Simulation summary

hexagonal Al1 Cu4 Ga1 O7 (space group P63/mmc, hexagonal) was studied in DFT-r2SCAN, where its magnetic moment per atom equals 0.31 μB per atom.